Compound, Symmetry, Theory, Result, observed
SrCd2In2, "I4/mmm, #139", GGA-PBEsol, volume 26.6 Å³ per atom, -
K3WO3F3, "R3, #146", HSE, calculated band gap 6.23 eV, "K3WO3F3 (phase not stated): band gap = 4.3 eV (single crystal, inter-band transition energy)"